Simulation summary

free pair of neutral tin and bismuth atoms, most stable electronic state found, E = 0 for the dissociated atoms; scalar-relativistic r2SCAN (remark: not checked against measurements; lacks spin-orbit coupling, which matters here); interaction energy at a separation of 2 Å 3.068 eV; interaction energy at a separation of 2.2 Å -0.324 eV; interaction energy at a separation of 2.4 Å -1.623 eV
free pair of neutral rubidium and strontium atoms, most stable electronic state found, E = 0 for the dissociated atoms; scalar-relativistic ωB97M-V (remark: not checked against measurements); interaction energy at a separation of 3.5 Å 0.332 eV; interaction energy at a separation of 3.75 Å 0.106 eV; interaction energy at a separation of 4 Å -0.022 eV
free pair of neutral copper and bismuth atoms, most stable electronic state found, E = 0 for the dissociated atoms; scalar-relativistic PBE0 (remark: not checked against measurements; lacks spin-orbit coupling, which matters here); interaction energy at a separation of 1.8 Å 3.530 eV; interaction energy at a separation of 2 Å 0.023 eV; interaction energy at a separation of 2.2 Å -1.351 eV
free pair of neutral calcium and scandium atoms, most stable electronic state found, E = 0 for the dissociated atoms; scalar-relativistic MP2 (remark: not checked against measurements); interaction energy at a separation of 0.7 Å 329.9 eV; interaction energy at a separation of 0.8 Å 199.4 eV; interaction energy at a separation of 0.9 Å 126.5 eV; interaction energy at a separation of 1 Å 86.16 eV; interaction energy at a separation of 1.1 Å 59.50 eV; interaction energy at a separation of 1.2 Å 40.96 eV